DFT results

## Mo-Fe-Ir compound MoFeIr2 [P4/mmm]
DFT (PBEsol) results
energy of formation: -0.21 eV per atom

## vanadium aluminum indium carbide (V4AlInC2) [P-3m1], 2:2 superlattice
DFT (PBEsol) results
energy of formation: -0.50 eV per atom

## manganese iron tungsten phosphide (MnFeW2P4) [P-6m2], 2:2 superlattice
WC results
remark: doubtful: it includes the strain energy of another functional's geometry
energy of formation: -0.54 eV per atom

## TiVB2 [C2/m], 4 + 4 superlattice
r2SCAN meta-GGA results
energy of formation: -0.87 eV per atom